Simulation summary

1. Al3Si in Pm-3m: r2SCAN shortest Al–Al bond length 2.79 angstrom, nearest-neighbour Al–Si distance 2.79 angstrom